Crystal & Space group & Case & Functional & Unit-cell parameter a [Å] & c-axis lattice parameter [Å] & Mass density [g/cm³] & Average nearest-neighbor distance ⟨d$_{NN}$⟩ [Å] & d$_{min}$(Au–first shell) [Å] & Longest Au bond length in the first coordination shell [Å] \\
\hline
Pt$_2$Au$_3$ & R$\bar{3}$m, no. 166 & 2 GPa & r²SCAN & 2.835 & 35.34 & 19.87 & 2.835 & 2.835 & 2.913 \\